Q: What does LAK + Landauer transport give for the fcc Ir(111)/F (6.9 atoms/nm²)/fcc Ir(111) interface (layers listed bottom to top, parallel close-packed rows, the two electrodes aligned) (remark: the same calculation in r2SCAN missed its lab check on sharp joins of pure metals; an idealized interface; a lower structure may exist)?
A: The specific resistance is 0.858 fΩ m², the mean electron reflection probability is 61.5 % and the Landauer conductance per area is 0.7168 ×10¹⁵ S/m².

Q: What does LAK + Landauer transport give for the Σ7 (111) twist grain boundary in fcc Rh (remark: the same calculation in r2SCAN missed its lab check)?
A: The specific resistance is 0.258 fΩ m², the mean electron reflection probability is 36.6 % and the Landauer conductance per area is 1.417 ×10¹⁵ S/m².

Task: estimate the r²SCAN + Landauer transport result for the Σ17 (223)[1-10] symmetric tilt grain boundary in fluorite NiSi2 (remark: this method missed its lab check on pure metals' clean boundaries; a lower structure may exist; may depend on the cell's size).
Answer: specific resistance 3.84 fΩ m², mean electron reflection probability 68.5 % and Landauer conductance per area 0.1786 ×10¹⁵ S/m²

Task: estimate the PBEsol + Landauer transport result for Ru(hcp)(0001) / a-Ta2ON, about 10 Å, melt-quenched / Ru(hcp)(0001) (lowest total energy among 3 small samples, stack order bottom → top, close-packed rows aligned parallel) (remark: the same calculation in r2SCAN missed its lab check on sharp joins of pure metals; a learned potential made the glass).
Answer: specific resistance 5.26 fΩ m², mean electron reflection probability 89.8 % and Landauer conductance per area 0.1707 ×10¹⁵ S/m²

Task: estimate the PBEsol + Landauer transport result for the N-terminated rock-salt TaN(111) / fcc Cu(111) junction (listed from the bottom up, matched at 9:13 surface cells, strained by up to 1.2%, each crystal's close-packed rows turned from the last one's by 14°) (remark: the same calculation in r2SCAN missed its lab check on sharp joins of pure metals; an idealized interface).
Answer: specific resistance 2.12 fΩ m², mean electron reflection probability (incident from the lower TaN) 79.4 %, mean electron reflection probability (incident from the upper Cu) 68.6 % and Landauer conductance per area 0.3489 ×10¹⁵ S/m²

Task: estimate the LAK + Landauer transport result for the Σ65 (810)[001] symmetric tilt grain boundary in fcc Cu (remark: the same calculation in r2SCAN missed its lab check; a lower structure may exist; may depend on the cell's size).
Answer: specific resistance 0.0810 fΩ m², mean electron reflection probability 8.28 % and Landauer conductance per area 1.023 ×10¹⁵ S/m²

Q: What does PBEsol+SOC + Landauer transport give for the asymmetric 61.9° grain boundary (1 -5 5)/(-7 -1 1) (Σ17) in fcc Au (remark: the same calculation in r2SCAN missed its lab check)?
A: The specific resistance is 0.220 fΩ m², the mean electron reflection probability (incident from the (1 -5 5) grain) is 17.1 %, the mean electron reflection probability (incident from the (-7 -1 1) grain) is 15.5 % and the Landauer conductance per area is 0.7387 ×10¹⁵ S/m².

Q: What does r²SCAN + Landauer transport give for the hcp Ru(0001) / Sc-terminated C15 Al2Sc(111) junction (bottom → top, 4:1 surface cells, ε_max = 0.6%, close-packed rows ∥) (remark: this method missed its lab check on sharp joins of pure metals; an idealized interface)?
A: The specific resistance is 2.52 fΩ m², the mean electron reflection probability (incident from the lower Ru) is 84.1 %, the mean electron reflection probability (incident from the upper Al2Sc) is 51.3 % and the Landauer conductance per area is 0.2682 ×10¹⁵ S/m².